Simulation summary

Within r²SCAN, Mg₈RhIn₂ in Immm, no. 71 is found to have an average Bader volume of Mg of 8.2 Å^3, an average Bader volume of Rh of 61.2 Å^3 and an average Bader volume of In of 52.8 Å^3. Within r²SCAN, Al4SnS7 in Pmn21 is found to have a hole mass parallel to the c-axis of 1.6 m0, a mh* along b of 2.5 m0 and an effective mass of holes in the a direction of 12 m0. Cs₂NpO₄ in I4/mmm, no. 139 was studied in r²SCAN+U, where its unsigned on-site spin magnetic moment (Np, w/ SOC) equals 0.90 μB. GeSe in R3̄m, no. 166 was studied in r²SCAN+rVV10, where its electron mass m* in the basal (ab) plane equals 0.24 m0 and its electron effective mass along c equals 0.43 m0. Within r²SCAN, Mn₃GeN in Pm3̄m, no. 221 is found to have a CIE L* of 77, a CIELAB a* of 1, a CIE 1976 b* coordinate of 4 and a C*ab of 4. HfZrTa₂Si₂ in I4mm, no. 107 was studied in r²SCAN, where its 400–700 nm absorption cross section per volume of a sphere in water in the small-particle limit equals 14 μm²/μm³ and its 700–1350 nm absorption cross section per volume of a sphere in water in the small-particle limit equals 4.8 μm²/μm³. Within r²SCAN, Ba5Er8Zn4O21 in I4/m is found to have a number of electrons in occupied 2p states per O atom of 5.1 and a band center ε_2p − E_VBM of occupied O states of -1.96 eV. AgHfGe₂O₇ in C2, no. 5 was studied in r²SCAN, where its EFG Vzz (Ag) equals -11.7 ×10²¹ V/m², its EFG asymmetry (Ag) equals 0.15, its EFG Vzz (Hf) equals 14.6 ×10²¹ V/m², its EFG asymmetry (Hf) equals 0.23, its Hf quadrupolar coupling magnitude equals 1189 MHz and its highest pure quadrupole resonance frequency of hafnium equals 253 MHz.